compound, system, theory, remark, result
"In-doped β-Ga₂O₃ (C2/m, 1.67% of Ga sites substituted, 6.3×10²⁰ cm⁻³)", "periodic array of neutral dopants, site beside 6 O, at the undoped r2SCAN lattice, site symmetry m", r2SCAN meta-GGA, not checked against measurements, mean NN distance dNN of In 2.134 Å; d_min(In–NN) 2.074 Å; longest bond distance from In to its first coordination shell 2.193 Å; displacement of the In atom from its ideal lattice site 0.04 Å; mean bond distance between the atom to be replaced and its first neighbours in the perfect host crystal 1.998 Å
F-43m SiGe containing 7.3×10²⁰ cm⁻³ of In_Ge defects (3.12% of Ge sites), "ordered alloy, periodic array of neutral dopants, at the undoped r2SCAN lattice, site symmetry -43m", r2SCAN meta-GGA, not checked against measurements, mean NN distance dNN of In 2.515 Å; displacement of the In atom from its ideal lattice site 0.00 Å; mean bond distance between the atom to be replaced and its first neighbours in the perfect host crystal 2.402 Å